Q: What does HSE06 give for NaSnOF3 in Pnma?
A: The computed E_g (with SOC) is 4.95 eV and the E_compound − E_competing phases is 97 meV atom⁻¹.